Simulation summary

Formula & Space group & Case & Functional & Maximum long-time d-shell magnetic moment in the paramagnetic phase [Bohr magnetons] & Largest unscreened (instantaneous) d-shell local moment [Bohr magnetons] & Mass enhancement m*/m \\
\hline
NiTa$_2$Se$_6$ (nickel tantalum selenide) & C2/m & at 2 gigapascals & PBEsol+DMFT & 0.027 & 0.982 & 1.029 \\